DFT results

free-standing (001) slab of monoclinic (P21/c) ZrO2 with 4 cation layers, in-plane lattice relaxed, with areas as cut, bare | r2SCAN+rVV10 (remark: not checked against measurements; the film left that phase as it relaxed, and what it became depends on the search) | mean bond length in cation layer 1 (counted from the surface, mean of both faces) 2.073 Å | mean bond length in cation layer 2 (counted from the surface, mean of both faces) 2.117 Å
free-standing (100) slab of monoclinic (P21/c) HfO2 with 6 cation layers, with 1 × (O replaced by 2 Cl) on each face per 27 Å² cell | r2SCAN+rVV10 (remark: not checked against measurements) | mean bond length in cation layer 1 (counted from the surface, mean of both faces) 2.165 Å | mean bond length in cation layer 2 (counted from the surface, mean of both faces) 2.125 Å | mean bond length in cation layer 3 (counted from the surface, mean of both faces) 2.128 Å